Calculated properties

Au3Cd in Pm-3m, #221, under 12 GPa pressure by SCAN -> wavenumber of the lowest-lying optical phonon at the Brillouin zone centre (negative if imaginary) 88.80 cm⁻¹
PtS in P42/mmc, #131 by rev-vdW-DF2 -> wavenumber of the lowest-lying optical phonon at the Brillouin zone centre (negative if imaginary) 104.1 cm⁻¹
CoNiSi2 in P4/mmm, #123, (100) plane strained biaxially by -3.6%, remaining dimensions unchanged by GFN1-xTB (tight binding) -> wavenumber of the lowest-lying optical phonon at the Brillouin zone centre (negative if imaginary) 118.1 cm⁻¹
Li2TaSbO6 in R3, #146 by PET-OMat-S (machine-learned potential) -> wavenumber of the lowest-lying optical phonon at the Brillouin zone centre (negative if imaginary) 151.4 cm⁻¹
cubic perovskite KZnF3 in Pm-3m, -2.4% uniaxial strain along [001] by GGA-PBE -> wavenumber of the lowest-lying optical phonon at the Brillouin zone centre (negative if imaginary) 115.2 cm⁻¹, average high-frequency dielectric constant 2.377, direction-averaged n(0) 1.542, Δn (ne − no) -0.002; vs measured: unstrained KZnF3 (Pm-3m): refractive index = 1.53 (at 589 nm); unstrained KZnF3 (cubic perovskite, Pm-3m): electronic permittivity = 2.34
Ba2LaNbO6 in Fm-3m, #225 by PET-OMat-S (machine-learned potential) -> wavenumber of the lowest-lying optical phonon at the Brillouin zone centre (negative if imaginary) -133.2 cm⁻¹
Ba2CaWSe6 in I4/m, #87 by PET-MAD-S 1.6 (machine-learned potential) -> wavenumber of the lowest-lying optical phonon at the Brillouin zone centre (negative if imaginary) 27.29 cm⁻¹
GeSi7 in Cm, #8, under 2 GPa pressure by GGA-PBEsol -> wavenumber of the lowest-lying optical phonon at the Brillouin zone centre (negative if imaginary) 86.25 cm⁻¹